Simulation summary

1. amorphous Mo60Y24Ti16: r2SCAN meta-GGA (remark: a learned potential made the glass) density 7.289 g/cm³, mean coordination 12.5, mean bond length 3.043 Å, formation energy 0.271 eV/atom
2. amorphous Ga14Ge14Se72: r2SCAN+rVV10 (remark: a learned potential made the glass) density 4.361 g/cm³, Young's modulus 17.9 GPa, mean coordination 2.68, mean bond length 2.395 Å, formation energy -0.265 eV/atom
3. a-SnO2-GeO2-In2O3-ZnO (molar ratio 52.2:21.7:8.7:17.4): r2SCAN with HSE06's shift (remark: a learned potential made the glass) refractive index at 633 nm 2.012
4. a-Se50.5As24Ga14Ge11.5: a learned potential density 4.513 g/cm³, number density 35.77 atoms/nm³, mean coordination 2.88